First-principles data

At the r²SCAN level, a neutral P vacancy (9-fold site) in Cs3RbAg2P2 (Pm) (32-atom cell, from the pure elements) (remark: doubtful) shows a formation energy of 3.06 eV. At the r2SCAN+D3(BJ) level, a neutral P vacancy (site 2 of 4) in In3Al3P4As2 (P3m1) (36-atom cell, from the pure elements) (remark: doubtful: it includes the strain energy of another functional's geometry) shows a formation energy of 4.14 eV. At the r2SCAN+SOC level, neutral antisite gallium on the magnesium sublattice (12-fold site) in GaCuMg₄ (C2/c, No. 15) (24 atoms per supercell, pure elements as reference) (remark: doubtful: it includes the strain energy of another functional's geometry) shows a formation energy of -0.15 eV. According to HSE06, a neutral In vacancy (next to 1 N and 3 P) in In4Al2N3P3 (Cm) (36-atom cell, from the pure elements) (remark: doubtful: it includes the strain energy of another functional's geometry) has a formation energy of 2.67 eV.